Calculations on the nickel rhodium fluoride NiRhF₆ (#148) (at the lattice parameters of ZnRhF₆) with OFR2 yield a magnetic moment per atom of 0.4 μB/atom.

With PBEsol+U, we obtain for PrNiSi (P4/nmm) a magnetic moment per atom of 0.8 μB/atom.

With GGA-PBEsol, we obtain for the chromium oxide CrO (#131) (remark: not the ground state) a magnetic moment per atom of 1.5 μB/atom.

With HISS, we obtain for ZnCrF6 (R-3) a magnetic moment per atom of 0.2 μB/atom.

Calculations on the indium gallium vanadium antimonide InGa₃VSb₅ (#160) with GGA-PBEsol yield a magnetic moment per atom of 0.2 μB/atom.

Calculations on the lanthanum titanium indium oxide La₂TiInO₆ (#148) with WC+U yield a magnetic moment per atom of 0.1 μB/atom.

Calculations on Ba₂FeO₂F₂ (#139) with HSE06 yield a magnetic moment per atom of 0.6 μB/atom.

Calculations on the barium cobalt antimonide BaCo₂Sb₂ (#139) with GGA-PBEsol yield a magnetic moment per atom of 0.4 μB/atom.